Computed values

- a-InGaZnO₄ at a low density of 5.24 g/cm³, O atom (bonded to 1 In, 1 Ga and 1 Zn at 1.79 to 2.11 Å), defect-free, quenched sample 7: HSE06 on r2SCAN geometries (remark: such values missed their lab check; a learned potential made the glass) ¹⁷O NMR quadrupolar coupling parameter C_Q 5.79 MHz